Ca3Cr2O7 in Cmc21, #36 was studied in r²SCAN+U, where its mean phonon frequency (Ca) equals 208 cm-1, its mean phonon frequency (Cr) equals 325 cm-1 and its mean phonon frequency (O) equals 416 cm-1. Mn5B6 in Cmmm, #65 was studied in DFT-r2SCAN, where its mean phonon frequency (Mn) equals 264 cm-1 and its mean phonon frequency (B) equals 599 cm-1.